| Crystal | Space group | Functional | Result |
|---|---|---|---|
| Na3PbIn3I8 | R-3m | r²SCAN+rVV10 | first-neighbor distance r(Na–I) 3.20 Å; first-neighbor distance r(Pb–I) 3.25 Å; first-neighbor distance r(In–I) 3.45 Å |
| Hf2Cr3Si | P63/mmc | r²SCAN | shortest Cr–Cr bond length 2.41 Å; first-neighbor distance r(Cr–Si) 2.55 Å; first-neighbor distance r(Hf–Cr) 2.94 Å |
| GaTeSe2 | Pm | r²SCAN+rVV10 | first-neighbor distance r(Ga–Se) 2.33 Å; first-neighbor distance r(Ga–Te) 2.69 Å; first-neighbor distance r(Te–Se) 2.78 Å |
| CsCrP2Se2S5 | C2 | r²SCAN+rVV10 | first-neighbor distance r(P–S) 2.02 Å; first-neighbor distance r(P–Se) 2.18 Å; first-neighbor distance r(Cr–S) 2.42 Å; first-neighbor distance r(Cs–S) 3.48 Å |
| MnTiSnO6 | P4_2nm | r²SCAN+U | first-neighbor distance r(Mn–O) 1.90 Å; first-neighbor distance r(Ti–O) 1.95 Å; first-neighbor distance r(Sn–O) 2.05 Å |
| Ba3Rh2Sn2 | Pbcm | r²SCAN | first-neighbor distance r(Rh–Sn) 2.75 Å; first-neighbor distance r(Ba–Rh) 3.03 Å; first-neighbor distance r(Ba–Sn) 3.35 Å |
| CsNaCd3O4 | Cm | r²SCAN | first-neighbor distance r(Cd–O) 2.11 Å; first-neighbor distance r(Na–O) 2.26 Å; first-neighbor distance r(Cs–O) 3.19 Å |
| CuRuTeO6 | C2/c | r²SCAN | first-neighbor distance r(Te–O) 1.94 Å; first-neighbor distance r(Ru–O) 1.95 Å; first-neighbor distance r(Cu–O) 2.05 Å |
| La5Zn4Sn | P4/mmm | r²SCAN | first-neighbor distance r(La–Zn) 3.21 Å; first-neighbor distance r(La–Sn) 3.42 Å |
| Cs3Co2Cl8 | R-3m | r²SCAN+U+rVV10 | first-neighbor distance r(Co–Cl) 2.22 Å; first-neighbor distance r(Cs–Cl) 3.39 Å |
| AlTi3N4 | Pm-3m | r²SCAN | first-neighbor distance r(Al–N) 2.10 Å; first-neighbor distance r(Ti–N) 2.10 Å |
| Rb2HgI2Cl2 | P21/m | r²SCAN+rVV10 | first-neighbor distance r(Hg–Cl) 2.63 Å; first-neighbor distance r(Hg–I) 2.71 Å; first-neighbor distance r(Rb–Cl) 3.26 Å |